| Crystal | Symmetry | System | Functional | Remark | Result |
|---|---|---|---|---|---|
| dissociation of adsorbed HCOOH to adsorbed HCO and OH on the Ir(111) surface with CO preadsorbed at a coverage of 7.8 nm⁻² | - | cell cross-section 1.03 nm^2 | rev-vdW-DF2 | this method missed its lab check on clean surfaces' barriers; the layer rearranges into a higher form than its reference, and a lower one may exist | activation barrier from the adsorbed reactant 0.66 eV; reverse activation barrier from the separately adsorbed products 0.20 eV; energy of the transition state less that on the clean surface, both relative to the gas 0.51 eV |
| the reaction SiH2I2* → SiH2I* + I* on Ni/Si-terminated NiSi(111) precovered with 5.2 I per nm² | - | 1.16 nm² cell | rev-vdW-DF2 | this method missed its lab check on clean surfaces' barriers; it may split as it lands; the surface itself rearranges | activation barrier from the adsorbed reactant 1.48 eV |
| V_N–H pair near the Si3N4/GaN heterointerface on the polar faces | - | 1.4 Å deep in GaN, interface 1, Ga-face (0001) GaN/Si3N4 | r²SCAN | one site in one model; the glass itself may hold the carrier; the passivant doesn't stay bonded at the defect; the defect moves or rebonds away from this site; its depth differs with its charge; the same calculation in HSE06 missed its lab check | transition level above valence band of GaN (+2/+1) 1.39 eV; transition level above valence band of GaN (+1/0) 1.61 eV |
| reaction Al(N(CH3)2)(CH3O)* → Al(N(CH3)2)* + CH3O* on Al-terminated D023-ZrAl3(110) | - | - | rev-vdW-DF2 | this method missed its lab check | activation barrier from the adsorbed reactant 0.79 eV |
| amorphous In-Ga mixed oxide with a molar In-to-Ga ratio of 1:5 | - | Ga atom (with a share of the trapped electrons; neighbours O at 1.86, 1.89 and 1.90 Å; nearest metal In at 2.62 Å; 4.11 Å from the defect) at interstitial H (charge -1; as a hydroxyl; nearest metals Ga at 2.3 Å, Ga at 2.7 Å, Ga at 2.7 Å, Ga at 2.7 Å and In at 2.8 Å) | HSE06 ΔSCF on r²SCAN geometries | not checked against measurements; a learned potential made the glass; metals trap two of the electrons, and in HSE06 such forms are almost never as stable as charge +1; includes a lasting rearrangement of the glass; without the cell's charged background, about 0.2 eV higher per unit of positive charge | core-level Ga 2p binding-energy shift (relative to its element's mean in the defect-free film) -0.48 eV |
| HfC (hafnium(IV) carbide) | Fm-3m, cubic | dissolved Ga, element-rich limits at μ_i = μ_i(pure element) or where a vacancy formation energy reaches zero, other compounds neglected | optB86b-vdW on r²SCAN geometries | not checked against measurements | equilibrium activation energy of diffusion as an interstitial, from its most stable site (Hf-rich) 6.48 eV; equilibrium activation energy of diffusion as an interstitial, from its most stable site (C-rich) 5.08 eV |
| Cu (copper) | Fm-3m, cubic | Co-Cl pair (Co on Cu's site and Cl on Cu's site), 108-atom host supercell | RPBE on rescaled r²SCAN geometries | the same calculation in r2SCAN missed its lab check on indium's pairs in Cu and Ag | binding energy (of the most stable configuration found, positive if they attract) 0.035 eV |
| reaction TiCp2* → Ti(Cp)* + (Cp)* on N/Ti-terminated TiN(100) | - | - | rev-vdW-DF2 | this method puts whole depositions too far uphill | reaction energy (each species adsorbed separately) 0.36 eV |
| β-trisilicon tetranitride | P63/m, hexagonal | carbon-boron pair (C_N–B_Si), 3-fold Si-coordinated N site, mean distance 1.73 Å, total magnetic moment 0 μB for q = +2 and 1 μB for q = +1 | HSE06 | such values missed their lab check | emission width at 0 K (electron capture at charge +2) 0.60 eV |
| loss of one I atom from adsorbed SiCl3I to the surface, forming SiCl3* and I*, on Si-terminated Mo5Si3(110) | - | - | harmonic transition-state theory on rev-vdW-DF2 | this method missed its lab check on barriers | log10 of the forward rate constant in s⁻¹ (200 °C) 10.6; log10 of the forward rate constant in s⁻¹ (300 °C) 10.9; log10 of the forward rate constant in s⁻¹ (400 °C) 11.2; log10 of the backward rate constant in s⁻¹ (300 °C, per site at unit coverages) -5.1; log10 of the reaction probability per collision from the gas (300 °C) -0.5 |
| Pd2Si (dipalladium silicide) | P-62m, hexagonal | dissolved Ti, element-rich limits at μ_i = μ_i(pure element) or where a vacancy formation energy reaches zero, other compounds neglected | r²SCAN | not checked against measurements | equilibrium activation energy of diffusion as an interstitial, from its most stable site (Pd-rich) 4.04 eV; equilibrium activation energy of diffusion as an interstitial, from its most stable site (Si-rich) 3.47 eV |
| monoclinic hafnium(IV) oxide | - | copper-magnesium pair (Cu_i–Mg_Hf), charge +2, spin 1/2, about C1 symmetry, nucleus: Cu with 4 O at 1.81 to 1.84 Å, 1 Mg at 2.49 Å and 1 Hf at 2.65 Å, part of the defect, 3.57 Å from the atom with the most spin | HSE06 | transition-metal guests' couplings missed their lab check | principal ⁶³Cu hyperfine value (smallest in size) -5.73 MHz; principal ⁶³Cu hyperfine value (middle in size) -6.70 MHz; principal ⁶³Cu hyperfine value (largest in size) -7.68 MHz; core-polarization part of the isotropic ⁶³Cu hyperfine coupling 0.50 MHz |
| conversion of Al(CH3CH(CH2)CH3)3 and NiCl2 into Al(CH3CH(CH2)CH3)3Cl and NiCl (all adsorbed) on the aluminum-terminated (10-11) face of Ni2Al3 | - | - | rev-vdW-DF2 | this method missed its lab check; the barrier may be far too high, as the path may not begin at the reactant's lowest pose; only an estimate, as no saddle converged | activation barrier from the separately adsorbed reactants 0.53 eV |
| 4H-carborundum | P63mc, hexagonal | fluorine-arsenic pair (F_C–As_Si), 4H polytype, charge 0, on the Si site with 4 C at 1.89 to 1.90 Å and the C site with 4 Si at 1.89 Å, atom: As with 3 C at 1.97 to 2.00 Å and 1 F at 2.56 Å, part of the defect | HSE06 ΔSCF on r²SCAN geometries | such values missed their lab check | core-level As 3d binding-energy shift (relative to As on Si's site at charge +1) -1.99 eV |
| Mn substituting for Ni at the coincidence interface of NiAl(110) with N-terminated wurtzite AlN(000-1) | - | one solute atom per 0.93 nm², matched at 8:11 surface cells, rotated by 12.4°, AlN strained by 3.7% and -2.7% | r²SCAN | not checked against measurements; an idealized interface, with no sites tried inside the AlN | segregation energy from a substitutional site in bulk NiAl (negative if bound) (most stable site) -1.21 eV |
| ferroelectric LiTaO3 | R3c | Bi on Li's site | HSE06 | spin-orbit coupling matters here, and is left out; the host's gap is unsure | transition level above valence band (+4/+2) 1.77 eV; transition level below conduction band (+4/+2) 3.66 eV |
| amorphous In-Zn oxide (In:Zn = 1:2) | - | In atom (bonded to 5 O; 2.57 Å from the defect) at interstitial H (charge +1; as a hydroxyl; nearest metals In at 2.5 Å, In at 2.5 Å, In at 2.6 Å, In at 2.7 Å and In at 3.5 Å) | LAK on r²SCAN geometries | such values missed their lab check, which had only other elements; a learned potential made the glass; includes a lasting rearrangement of the glass; the sign means little, as η is near 1 | quadrupole coupling C_Q of ¹¹⁵In -196 MHz |
| hydroxyl-covered (0001) face of alpha-Al2O3 with 15.3 bridged OH groups/nm² | - | gain peak (mostly the O-H stretch of hydrogen-bonded OH bonded to two Al; the lower in wavenumber of 2 such) in the infrared difference spectrum (after less before, reacting groups only, field normal to the surface, 20 cm-1 line width) of the step O-H* + SiCl4 → O-SiCl3* + HCl, supercell cross-section 1.4 nm² | r²SCAN+rVV10 | not checked against measurements; the product may have lower forms | infrared intensity gained (per cell, as that of one line of the same height) 130 km/mol |
| TiB2 | P6/mmm | Mn migration by the interstitial mechanism | RPBE on r²SCAN geometries | not checked against measurements | migration barrier (within the (001) plane) 0.36 eV; upper bound on the migration barrier (in all three dimensions) 1.78 eV |
| α-quartz SiO2(10-10) with 7.6 vicinal silanols per nm² | - | band of the rock of CH3 bonded to Si (mixed with the antisymmetric Si-C stretch of CH3 bonded to Si; the 2nd highest in wavenumber of 3 such; 2 modes per cell) at the reacting site after the step O-H* + SiMe3(NMe2) → O-SiMe3* + HNMe2, 1.3 nm² cell | rev-vdW-DF2 | not checked against measurements; the product may have lower forms | infrared intensity (per cell, field normal to the surface) 1.0 km/mol |
| (001) slab in vacuum with 6 cation layers cleaved from bulk α-PbO2-type GeO2 (space group Pbcn) | - | 4.3 × 5.3 × 4.8 Å cell setting, 2×1 lateral supercell, uptake of 2 HF per 46 Å² of each surface | r²SCAN+rVV10 | not checked against measurements | spacing between cation layers 1 and 2 (counted from the surface, mean of both faces) 2.391 Å; spacing between cation layers 2 and 3 (counted from the surface, mean of both faces) 2.393 Å; spacing between cation layers 3 and 4 (counted from the surface, mean of both faces) 2.385 Å |
| ZnF2(110) with one added ZnF2 unit | - | reaction Zn* + 2 F* + 2 CH3OH(g) → Zn(OCH3)2(g) + 2 HF(g) at the added Zn atom (originally bonded to 5 F), 1.65 nm² cell | HSE06-D3(BJ)//r²SCAN+rVV10 | r2SCAN+rVV10 missed its lab check on which materials etch | overall reaction energy per atom removed 2.93 eV |
| Pt(MeCp)Me3 adsorbed on a free monolayer of WS2 | - | coverage 0.72 per nm², intact | r²SCAN+rVV10 | - | shortest nonbonded distance from adsorbate H to surface S 2.83 Å |
| gaseous ZnMe(hfac) | - | name: (hexafluoroacetylacetonato)(methyl)zinc | binary-encounter-Bethe (BEB) theory on G0W0 levels//ωB97X-D3(BJ) | not checked against measurements | electron-impact ionization rate coefficient (Maxwellian electrons, kT = 2 eV) 2.3e-16 m³/s; electron-impact ionization rate coefficient (Maxwellian electrons, kT = 3 eV) 2.3e-15 m³/s; electron-impact ionization rate coefficient (Maxwellian electrons, kT = 5 eV) 1.8e-14 m³/s; electron-impact ionization rate coefficient (Maxwellian electrons, kT = 10 eV) 1.1e-13 m³/s |
| N on O's site near the interface of amorphous Al2O3 on amorphous InGaZnO4 | - | 6.5 Å into the amorphous InGaZnO4 from interface 1 | HSE06 | one site in one model; a metastable level; includes a wider rearrangement of the stack; its depth differs with its charge; this method missed its lab check | transition level above valence band of amorphous InGaZnO4 (+4/+3) 1.41 eV |
| IrO2 | P42/mnm | Li migration by the vacancy mechanism, on Ir's site, paired with a vacancy of Ir | RPBE on r²SCAN geometries | not checked against measurements; a structure wasn't relaxed in its final electronic state; activation energies built on it missed their lab check | migration barrier (along [001]) 3.76 eV; upper bound on the migration barrier (within the (110) plane) 4.20 eV; upper bound on the migration barrier (in all three dimensions) 4.51 eV |
| HfZrO4 | Pc | Ta on Hf's site next to Y on Zr's site, polar orthorhombic phase, Hf and Zr in alternate (001) planes, charge -1, spin 1/2, about C1 symmetry, nucleus: Zr with 7 O at 2.05 to 2.25 Å, 3.46 Å from the atom with the most spin | HSE06 | hardly checked against measurements for such a metal; the isotropic part is numerically unsure by about 3 MHz; the isotropic part lacks core polarization | isotropic ⁹¹Zr hyperfine coupling a -9.09 MHz |
| initially bare Al(111), then modified (added O: 3.6 per nm²) | - | recoil ejection of Al from the surface, kick along the outward normal to the Al atom, which has 6 Al-Al and 2 Al-O bonds to the surface and lies 0.61 Å below the highest atom, 0.83 nm² cell at 0 K, one trajectory after a recoil of 6.779 eV | r²SCAN molecular dynamics | - | force pulling the Al back (at 7.82 fs) 0.81 eV/Å; force pulling the Al back (at 15.87 fs) 0.96 eV/Å; force pulling the Al back (at 22.83 fs) 1.80 eV/Å; force pulling the Al back (at 31.91 fs) 2.15 eV/Å; force pulling the Al back (at 42.25 fs) 2.04 eV/Å; force pulling the Al back (at 52.24 fs) 1.74 eV/Å |
| P | Cmce | black-phosphorus-type structure, axes a < c < b, in shear on (010) along [101], other stresses relaxed | r²SCAN+rVV10 | - | true shear stress (at 1.4% shear strain) 0.05 GPa; true shear stress (at 3.5% shear strain) 0.15 GPa; true shear stress (at 7% shear strain) 0.36 GPa; true shear stress (at 10.5% shear strain) 0.59 GPa; true shear stress (at 12.2% shear strain) 0.66 GPa; true shear stress (at 14% shear strain) 0.70 GPa |
| (100)-oriented LiF surface | - | reaction Li* + F* + 2 CH3CN(g) → Li vacancy + LiF(CH3CN)2(g) at a top Li atom (originally bonded to 5 F), 1.18 nm^2 surface supercell | RPBE//r²SCAN+rVV10 | not checked against measurements | overall reaction energy per atom removed 2.01 eV |
| dissociation of adsorbed RhCl(PF3)2 into adsorbed Rh(PF3)2 and Cl on Al-precovered Rh(211) (5.6 Al atoms per nm²) | - | cell cross-section 1.78 nm^2 | optB88-vdW//rev-vdW-DF2 | the same calculation in rev-vdW-DF2 missed its lab check on clean surfaces' barriers; the clean surface's value is doubtful | energy of the transition state less that on the clean surface, both relative to the gas 0.26 eV |
| the reaction SiCl4* → SiCl3* + Cl* on Si-terminated TaSi2(10-12) precovered with 17.7 Ta per nm² | - | 1.53 nm² cell | harmonic transition-state theory on rev-vdW-DF2 | this method missed its lab check on clean surfaces' barriers; the surface itself rearranges; an adsorbed state may be short-lived; it may split as it lands; the layer has a lower arrangement that the search missed; the path may rise further; only an estimate, as no saddle converged; may be too fast, as any rise to the separated fragments isn't counted; further bonds break past the saddle | log10 of the forward rate constant in s⁻¹ (200 °C) 12.4; log10 of the forward rate constant in s⁻¹ (300 °C) 12.5; log10 of the forward rate constant in s⁻¹ (400 °C) 12.5 |